Computed values

| Formula | Symmetry | Case | Functional | Remark | Harmonic average of the effective mass of holes over crystal directions [m_0] |
|---|---|---|---|---|---|
| Zn3HgS4 | No. 8 | - | GGA-PBEsol | - | 0.361 |
| Al4CdO7 | No. 15 | under uniaxial strain of +2.4% in the [100] direction | r²SCAN | doubtful | 1.543 |
| ZnCd3Br8 | - | two-dimensional crystal | DFT-LDA | - | 0.804 |
| GaSr3PO7 | No. 186 | at the lattice parameters of Ba3GaPO7 | GGA-PBE | doubtful | 2.810 |